When the Sc-Pt-Ga compound Sc$_2$Pt$_9$Ga [P4/mmm] is calculated with r²SCAN, the formation energy per atom is -0.91 eV per atom.
When LaPtAuAl2 [P4/nmm] is calculated with PET-MAD-S 1.6 (machine-learned potential), the elastic stiffness c44 is 34.48 GPa, the ν$_{VRH}$ is 0.365, the speed of sound (longitudinal, polycrystalline) is 3.765 km/s, the polycrystalline transverse sound velocity is 1.736 km/s and the θ$_D$ from the mean sound velocity is 213.6 K.